When Ga3Al2AsSb4 in Cm is calculated with PBEsol, the hole conductivity effective mass (directional harmonic mean) is 0.091 m_e.
We ran PBEsol on In4AlP3As2 in Cm and found that its hole conductivity effective mass (directional harmonic mean) is 0.118 m_e.
We ran PBE on Ge2HfSi3N8 in Pm (remark: doubtful) and found that its hole conductivity effective mass (directional harmonic mean) is 1.417 m_e.
When BaSrTi2O6 in I4mm is calculated with PBEsol (remark: doubtful), the hole conductivity effective mass (directional harmonic mean) is 1.201 m_e.
We ran RPBE+D3 on Al3In3Ga2P2As6 in Pm and found that its hole conductivity effective mass (directional harmonic mean) is 0.174 m_e.
When Si3GeC2O2S2 in P1 is calculated with LAK (remark: doubtful), the hole conductivity effective mass (directional harmonic mean) is 2.801 m_e.
When Al8P7Sb in Cm is calculated with PBE, the hole conductivity effective mass (directional harmonic mean) is 0.319 m_e.
We ran PW91 on In2ScAlO6 in Cm (remark: doubtful) and found that its hole conductivity effective mass (directional harmonic mean) is 3.123 m_e.
When ZrPI in P3m1 is calculated with AM05, the hole conductivity effective mass (directional harmonic mean) is 0.956 m_e.
We ran GLLB-SC on BiInSe3 in R3m and found that its hole conductivity effective mass (directional harmonic mean) is 0.456 m_e.
When Hf2TeSO10 in Pmc21 is calculated with LDA (remark: doubtful), the hole conductivity effective mass (directional harmonic mean) is 1.993 m_e.
We ran rev-vdW-DF2 on a sheet of B2CSe in R3m (1 layer) and found that its hole conductivity effective mass (directional harmonic mean) is 0.256 m_e.